* wurtzite AlN, Mg_Al–Zr_Al center, charge +1, spin 1/2, about Cs symmetry, nucleus: N with 4 Al at 1.89 Å, 2.89 Å from the atom with the most spin, mean of 2 alike: HSE06 isotropic part of the nitrogen-14 hyperfine tensor 2.66 MHz, ¹⁴N anisotropic hyperfine constant b (A∥ = a + 2b) 3.42 MHz, quadrupolar coupling constant CQ for nitrogen-14 0.40 MHz, ηQ 0.17, spin-up minus spin-down electron count in the atom's Voronoi cell 0.060 electrons, local s-channel spin population (PAW-sphere projection) 0.002 electrons